C49 Ge2Hf by r2SCAN+rVV10 → K_0 125 GPa